compound, symmetry, theory, formation energy [eV/atom]
hexagonal SrLaAl, P63/mmc, r2SCAN meta-GGA, -0.2
cubic Sr12MgGa6, Im-3, r2SCAN meta-GGA, -0.3
monoclinic CsUOSe2, P21/m, r2SCAN+rVV10, -2.0
rhombohedral LaMgAu4Al2, R-3m, r2SCAN meta-GGA, -0.7
orthorhombic Sr2Ag9In3, Cmcm, r2SCAN meta-GGA, -0.2
MgGaAlTe3Se, P1, r2SCAN+rVV10, -0.7
orthorhombic NaPt5Ge2, Immm, r2SCAN meta-GGA, -0.4
triclinic Ag10Si4O13, P-1, r2SCAN meta-GGA, -1.4